Computed values

With HSE06, we obtain for silver in an interstitial position in ceria (CeO2) (remark: this charge state isn't settled) a minimum Ag–O interatomic distance in charge state +3 of 2.02 Å, a minimum Ag–O interatomic distance in charge state +2 of 2.16 Å, a minimum Ag–O interatomic distance in charge state +1 of 2.41 Å, a minimum Ag–O interatomic distance in charge state 0 of 2.41 Å and a minimum Ag–O interatomic distance in charge state -1 of 2.43 Å.